formula, symmetry, case, functional, remark, result
a-In-Ga-O (cation ratio In:Ga = 1:2), -, "O atom (bonded to 1 In and 2 Ga at 1.92 to 2.09 Å), defect-free, melt-quenched sample 1", r2SCAN, such values missed their lab check; a learned potential made the glass, ¹⁷O NMR quadrupolar coupling parameter C_Q 3.76 MHz; quadrupole asymmetry parameter η 0.59
In3AlAs4, P-43m, "interstitial Zn atom, atomically ordered alloy", DD-RSH-CAM, -, d_NN(Zn–As) at q = +2 2.55 Å
gaseous In(MeCp), -, name: (methylcyclopentadienyl)indium, CCSD(T)//ωB97X-D3(BJ), not checked against measurements; a structure keeps a stray imaginary mode, adiabatic ionization potential 7.60 eV
TaN, P-6m2, "free-standing 0.57 nm diameter [10-10] nanowire, wire stoichiometry Ta6N6, 12 atoms in the 1D unit cell, temperature 300 K, axial current flow", PBEsol + non-self-consistent spin-orbit coupling on rescaled r2SCAN geometries, "not checked against measurements; run without spin, though it may be magnetic", ballistic conductance G_b with E_F shifted by -0.2 eV 1.48 G₀; ballistic conductance G_b with E_F shifted by -0.1 eV 0.684 G₀; ballistic conductance G_b with E_F shifted by +0.1 eV 0.766 G₀; ballistic conductance G_b with E_F shifted by +0.2 eV 1.57 G₀